Calculated properties

non-crystalline InGaZnO4, Zn atom (bonded to 4 O; 2.63 Å from the defect) at interstitial H (charge -1; as H on metal; nearest metals In at 1.9 Å, Ga at 2.0 Å, Zn at 2.6 Å, Ga at 3.1 Å and Zn at 3.4 Å) by LAK on r²SCAN geometries (remark: such values missed their lab check; a learned potential made the glass; usually not the lowest form at this charge) => C_Q(⁶⁷Zn) 17.9 MHz